First-principles data

## TS2 (GeH2(SiH3)-SiH3 + HF, Ge–Si cleavage, SiGe cluster model, aq.), 1 further explicit water, etchant at 1 mol/L, direct path with no adduct; at this point: H transfer
ωB97M-V/SMD//B3LYP-D4 results
IAO-derived charge of the germanium center: 0.70 e
leaving-silicon IAO charge: -0.34 e